Simulation summary

DFT (PBEsol) run on α-cristobalite SiO2(101) surface with 4.9 single silanol groups per nm², band of the symmetric N-C stretch of CH3 bonded to N (mixed with the rock of CH3 bonded to N; Si-N stretch of N bonded to two C and Si; the higher in wavenumber of 2 such; one mode per cell) at the reacting site after the step O-SiMe3* + SiH(NMe2)3 → O-SiH(NMe2)2* + SiMe3(NMe2) (earlier: SiMe3(NMe2) binds at O-H and loses NMe2 as HNMe2), slab model with a cell area of 1.6 nm² (remark: the product may have lower forms) finished: average bond length for the stretching mode = 1.448 Å
rev-vdW-DF2 run on Si(111), with one OH on each top Si atom, band of the O-H stretch of weakly hydrogen-bonded OH bonded to Si (mixed with the O-H stretch of OH bonded to Si; one mode per cell) at the reacting site after the step O-H* + SiMe3(NMe2) → O-SiMe3* + HNMe2, 1.2 nm² cell (remark: an idealized termination; the product may have lower forms) finished: average bond length for the stretching mode = 0.975 Å
DFT (PBEsol) run on OH-terminated amorphous InGaZnO4 (6.9 OH nm⁻²), band of the C-C stretch of CH3 bonded to C (mixed with the skeletal bend at SiH2 bonded to N and O; bend of OH bonded to Ga and In; the 3rd highest in wavenumber of 3 such; one mode per cell) at the reacting site before the step O-H* + O-SiH2(NHtBu)* → (O)2SiH2* + tBuNH2 (earlier: SiH2(NHtBu)2 binds at O-H and loses NHtBu as tBuNH2), slab model with a cell area of 1.2 nm² (remark: one small patch, and a learned potential made the glass) finished: average bond length for the stretching mode = 1.527 Å
rev-vdW-DF2 run on β-Si3N4(0001) surface terminated with 6.0 OH and 6.0 NH per nm², band of the O-H stretch of hydrogen-bonded OH bonded to Si (the higher in wavenumber of 2 such; 2 modes per cell) at the reacting site after the step O-H* + Hf(NMe2)4 → O-Hf(NMe2)3* + HNMe2, slab model with a cell area of 1.5 nm² (remark: the product may have lower forms) finished: average bond length for the stretching mode = 0.990 Å
r²SCAN+rVV10 run on Ru(0001)-(2×2)-O (hcp hollow, 1/4 ML), band of the antisymmetric C-H stretch of CH3 bonded to Pt (6 modes per cell) at the reacting site after the step Pt(MeCp)Me3 → C9H15Pt* + H* (Pt(MeCp)Me3 dissociates at a C-H bond of the ring's methyl), slab model with a cell area of 1.0 nm² (remark: the product may have lower forms) finished: average bond length for the stretching mode = 1.092 Å, interatomic force constant along the bond axis, from the Cartesian Hessian = 30.5 eV/Å²